{"compound": "BiPd", "space_group": "P63/mmc, #194", "method": "Meep, on r2SCAN", "wire-grid PER at 248 nm [dB]": 17.8, "transmittance of the wire-grid polariser at a wavelength of 248 nm [%]": 42}
{"compound": "V4Zn2O9", "space_group": "P-1, #2", "method": "Meep, on r2SCAN+U with the gap of HSE06", "wire-grid PER at 248 nm [dB]": 19.3, "transmittance of the wire-grid polariser at a wavelength of 248 nm [%]": 54}